First-principles data

Within r²SCAN-D4/SMD//B3LYP-D4, the Si-N cleavage reaction in the SiN_x wet etch by aqueous H3PO4 (model cluster SiF3-NHSiH3) (microsolvated by 3 extra waters, 1 mol/L etchant, associative route) (remark: this method missed its lab check) is found to have a G_rel of the 3rd intermediate (adduct, T = 25 °C, zero at isolated reactants) of -38.3 kJ/mol, a Gibbs energy of the fourth transition state relative to the separated reactants (Si-N breaks and 3 H transfers, 25 °C) of 0.5 kJ/mol and a Gibbs energy ΔG of the post-reactive complex relative to the reactants at infinite separation (25 °C) of -50.1 kJ/mol.
Within PBE0-D3(BJ)/SMD//B3LYP-D4, the aqueous cleavage of the Si-N bond of Si(NH2)(OH)2-NH2 (a cluster model of silicon nitride) by HF with H3O⁺ (3 further explicit waters, etchant at 1 mol/L, its parts already together, associative path) (remark: this method missed its lab check) is found to have a G_rel of the 3rd intermediate (adduct, T = 25 °C, zero at isolated reactants) of -94.1 kJ/mol, a TS4 Gibbs energy ΔG referenced to the separate reactants at 25 °C (Si–O bond rupture) of -80.0 kJ/mol, a Gibbs free energy of the fourth intermediate (adduct) relative to the separated reactants at 25 °C of -110.0 kJ/mol, a Gibbs energy of the fifth transition state relative to the separated reactants (Si-N breaks and H transfer, 25 °C) of -61.7 kJ/mol and a Gibbs energy ΔG of the post-reactive complex relative to the reactants at infinite separation (25 °C) of -147.0 kJ/mol.
Within ωB97M-V/SMD//B3LYP-D4, the aqueous cleavage of the In-O bond of In(OH)2(H2O)-OZn(OH)(H2O)2 (a cluster model of an oxide of In, Ga, Zn or Sn, such as IGZO or ITO) by HF2⁻ (1 M etchant, 3 more waters treated explicitly, bond from the metal to the incoming group forms first) (remark: this method missed its lab check; includes the metal's uptake of water; the metal may hold too few waters; forms with a further bridge, which can be much lower, were left out) is found to have a G_rel of intermediate 3 (bond intact, new non-H2O ligand on metal, zero at separated reactants, 25 °C) of -21.4 kJ/mol, a TS4 Gibbs energy ΔG referenced to the separate reactants at 25 °C (In–O bond rupture) of -14.4 kJ/mol and a Gibbs energy ΔG of the post-reactive complex relative to the reactants at infinite separation (25 °C) of -21.0 kJ/mol.
Within r²SCAN-D4/SMD//B3LYP-D4, the aqueous cleavage of the Si-O bond of Si(CH(CH3)2)(OH)2-OSiH3 (a cluster model of a low-k film or a silane's monolayer) by HF with H3O⁺ (3 additional explicit water molecules, 1 M preassociated etchant, associative pathway) (remark: this method missed its lab check) is found to have a G_rel of the 3rd intermediate (adduct, T = 25 °C, zero at isolated reactants) of 47.6 kJ/mol and a Gibbs energy ΔG of the post-reactive complex relative to the reactants at infinite separation (25 °C) of 10.1 kJ/mol.